Simulation summary

Formula & Symmetry & Case & Theory & Remark & Result \\
\hline
interstitial oxygen in amorphous indium zinc oxide (In:Zn = 1:5) & - & site-averaged value & HSE06 (relaxed in HSE06) & a learned potential made the glass; not checked against measurements, and a related check on crystals missed; the RPA puts such levels lower in energy & (0/2-) defect level below the bottom of the conduction band 0.73 eV \\
clean ZrN(100) surface with an adsorbed Ir_5 cluster & - & unreacted with the surface & r2SCAN+rVV10 & this method missed its lab check; the flat form isn't level & energy of the heaped or upright form less the flat-lying form -1.41 eV \\
Ru & P6$_3$/mmc & silicon on a ruthenium site at a coherent twin boundary (CTB) on (10-12) & r2SCAN & not checked against measurements; the reference site may not be converged & E$_{seg}$ at the tighter in-plane site of the fault, negative for binding -1.063 eV \\
Cu & Fm-3m & Ta-B pair (Ta on Cu's site and interstitial B), 108-site supercell, 4.14 Å apart, sharing 1 host neighbour, B beside 6 Cu & r2SCAN & - & change in relaxation volume upon pair formation 0.3 Å³; maximum host-atom displacement 0.25 Å; partial charge on tantalum from Bader analysis 1.16 e; d$_{min}$(Ta-Cu) 2.57 Å; distance of the tantalum atom from its nominal lattice position 0.03 Å; partial charge on boron from Bader analysis -0.25 e \\
an isolated pair of neutral N and Ti atoms & - & lowest electronic state found & scalar-relativistic r2SCAN & - & highest occupied orbital eigenvalue ε$_H$ at 0.8 Å -2.85 eV; highest occupied orbital eigenvalue ε$_H$ at 0.9 Å -2.86 eV; highest occupied orbital eigenvalue ε$_H$ at 1 Å -3.06 eV; highest occupied orbital eigenvalue ε$_H$ at 1.1 Å -3.32 eV; highest occupied orbital eigenvalue ε$_H$ at 1.2 Å -3.62 eV; highest occupied orbital eigenvalue ε$_H$ at 1.3 Å -3.92 eV \\
polar orthorhombic (Pca21) ZrO2 with Sr on 3.12% of the cation sites and compensating vacancies on 1.56% of the O sites & - & (001) film at 0% biaxial strain, one quasi-random Zr31SrO63 cell, uniform polarization reversal with oxygen crossing the cation planes, through Pbcm & HSE06 on r2SCAN+rVV10 geometries & - & calculated band-gap energy (at the transition state) 4.81 eV \\
diamond-cubic Ge & - & In$_{Ge}$, in the q = -1 charge state & r2SCAN & - & on-site IFC of In (isotropic) 10.4 eV/Å² \\
solid Ga2(mmp)2(Me)4 & - & molecular solid, P21/c, 2 f.u. per primitive cell, assumed isostructural with the indium analogue & r2SCAN+rVV10//rev-vdW-DF2 & the same calculation in rev-vdW-DF2 missed its lab check on differences between like compounds; melting and decomposition are ignored & log10 VP (Pa, 25 °C) -3.3; log10 VP (Pa, 50 °C) -1.6; log10 VP (Pa, 100 °C) 0.9; log10 VP (Pa, 150 °C) 2.9; subl. temp. (VP = 1 mmHg) 402 K \\
amorphous InGaZnO$_4$ generated with a cooling rate of 270 K/ps & - & In atom (bonded to 5 O; 2.98 Å from the defect) at interstitial H (charge -1; as a hydroxyl; nearest metals In at 2.6 Å, In at 2.7 Å, Ga at 2.8 Å, In at 2.8 Å and In at 3.0 Å) & HSE06 on r2SCAN geometries & such values missed their lab check, which had only other elements; a learned potential made the glass; metals trap two of the electrons, and in HSE06 such forms are almost never as stable as charge +1; includes a lasting rearrangement of the glass; the sign means little, as η is near 1 & ¹¹⁵In quadrupolar coupling constant C_Q -155 MHz \\
gaseous Ir(SiH3)Cl2 & - & - & r2SCAN-D4//ωB97X-D3(BJ) & the singlet is spin-contaminated, so the true gap may be twice this; strong spin-orbit coupling is left out & singlet energy relative to the triplet 24.1 kJ mol⁻¹ \\
Cu_4/Si(100)-p(2×2), clean, asymmetric dimers & - & minimum-energy configuration found, non-reacted with the surface & PBEsol & the same calculation in r2SCAN+rVV10 missed its lab check & cluster binding energy per atom vs. separated adatoms on the surface (positive = bound) 0.24 eV; E$_{form}$ per atom (vs. bulk metal) 0.53 eV; cohesive energy per atom of the adsorbed cluster, including its bonding to the surface, vs. free atoms (positive = bound) 3.55 eV; energy required to break up into separate 2- and 2-atom clusters on the surface 0.59 eV \\
second transition state in the aqueous cleavage of the Si-H bond of SiH(SiH3)2-H (a cluster model of silicon) by water & - & 3 further explicit waters, in pure water, associative path; at this point: Si-H breaks and 2 H transfers & ωB97M-V/SMD//B3LYP-D4 & - & bond order (Wiberg) of the Si–H linkage to the departing fragment 0.55; q$_{IAO}$(central Si) 0.48 e; leaving-hydrogen IAO charge -0.32 e \\
zinc-blende BN & - & Ti$_{i}$ & r2SCAN with HSE06 band edges & a lower state may be missing; less sure for a partly filled d or f shell; an unsure finite-size correction; a charge may not be stable; the host's gap may be too narrow & (2+/+) defect level above the top of the valence band 3.16 eV; (2+/+) defect level below the bottom of the conduction band 2.63 eV \\
TiSi$_2$ & Fddd & freestanding 2.98 nm thick membrane with (001) surface orientation, made, a < b < c, 14 atomic layers thick, T = 300 K, transport along [100] & RPBE on rescaled r2SCAN geometries & not checked against measurements & width-normalized ballistic conductance 21.2 G₀/nm; ballistic conductance per unit cross-sectional area 0.545 ×10¹⁵ S/m²; area-normalized ballistic conductance relative to bulk 0.825; electrical conductivity normalized to the bulk value for the same constant relaxation time 0.661 \\
the reaction MoO2F* → MoO2* + F* on Mo(110) precovered with 7.1 C per nm² & - & 1.12 nm² cell & r2SCAN+rVV10//rev-vdW-DF2 & the same calculation in rev-vdW-DF2 missed its lab check on clean surfaces' barriers; the layer has a lower arrangement that the search missed; the barrier may be too high, as the path starts above the reactants' lowest state; the surface itself rearranges; the search may have missed a lower arrangement of the layer; may include a further rebuilding of the surface; DFT didn't follow the whole path & ΔE$_a$,app (covered − clean), with gas-phase reference states -0.48 eV \\
amorphous ternary oxide containing indium and gallium in a mole ratio of 1 to 1 & - & O atom (bonded to 2 In and 1 Ga; 3.90 Å from the defect) at an O vacancy (charge +2; the missing O was bonded to 1 In and 2 Ga; nearest metals Ga at 1.7 Å, Ga at 1.8 Å, In at 2.1 Å, Ga at 3.0 Å and Ga at 3.2 Å) & LAK on r2SCAN geometries & such values missed their lab check; a learned potential made the glass & ¹⁷O quadrupolar coupling constant C_Q 4.40 MHz \\
β-Si3N4(0001) with 6.0 OH and 6.0 NH per nm² & - & reaction aniline → NHPh* + H* (by N-H scission, opening one of the surface's Si-N bonds), 1.50 nm² cell & ωB97M-V//r2SCAN+rVV10 & r2SCAN+rVV10 missed its lab check on barriers; the slab has a lower form & activation barrier from the adsorbed state 2.84 eV; transition-state energy referenced to the reactants at infinite separation 2.05 eV \\
SrCl$_2$⁻(g) → SrCl(g) + Cl⁻(g) & - & - & ωB97M-V//ωB97X-D3(BJ) & not checked against measurements & energy change on dissociation at 0 K 2.34 eV \\
In$_2$O$_3$(111) (bixbyite, Ia-3, fluorinated surface, 3.4 F/nm²) & - & reaction In* + 3 F* + 2 NH3(g) → In vacancy + InF3(NH3)2(g) at a top In atom (originally bonded to 3 O and 3 F), simulation cell with a 1.78 nm² cross-section parallel to the surface & ωB97M-V//r2SCAN+rVV10 & not checked against measurements & energy change of the overall reaction per etched atom 4.02 eV \\
aqueous Si–N bond hydrolysis in the silicon nitride model cluster Si(OH)$_3$-N(SiH$_3$)$_2$ with assistance from H$_2$PO$_4$⁻ & - & microsolvated by 3 extra waters, 1 mol/L etchant, associative route & r2SCAN-D4/SMD//B3LYP-D4 & this method missed its lab check; the change with temperature is unreliable; ωB97M-V's Si-N barriers are far below those from measured etch rates & log10(k$_{Eyring}$/s⁻¹) per bond at 80 °C with 1 mol/L etchant -0.1; log10(k$_{Eyring}$/s⁻¹) per bond at 160 °C with 1 mol/L etchant 0.3 \\
decomposition of surface-bound BHF$_2$ to surface-bound BF$_2$ and hydrogen adatom on Ir(111) & - & - & r2SCAN+rVV10//rev-vdW-DF2 & the same calculation in rev-vdW-DF2 missed its lab check; no saddle was found on the path; a reactant or product has no intact minimum & barrier along the proposed path, relative to the gas-phase reactant -0.31 eV \\
[HfCl(H$_2$O)$_7$]³⁺ in aqueous solution & - & snub disphenoid, spin singlet & ωB97M-V/SMD//B3LYP-D4 with 12 explicit outer waters & - & net intrinsic atomic orbital charge of the outer-sphere water molecules 0.91 e \\
α-cristobalite SiO$_2$(101) surface with 4.9 single silanols/nm² & - & etch step (*O)3Sn(OH) + HF(g) → (*O)3SnF + H2O(g) (HF replacing OH; Sn in place of the reacting Si atom), computational cell spanning 1.63 nm² in the surface plane & RPBE//r2SCAN+rVV10 & r2SCAN+rVV10 missed its lab check on barriers; a higher saddle may lie on the way; the saddle covers only a later part of the step; the saddle covers only part of the step & reverse barrier from the adsorbed products 0.22 eV \\
(-111) face of bare monoclinic ZrO$_2$ & - & ordered monolayer of the alcohol C18H38O (R-OH → RO* + H*, R = octadecyl, H* on a surface anion), packing density 4.51 molecules/nm², 2 per supercell & rev-vdW-DF2 & this kind of calculation missed its lab check; protons moved, so the layer isn't quite the equation's product & monolayer height, measured from the uncoated surface's highest atom to the molecules' highest atom with H omitted 18.5 Å \\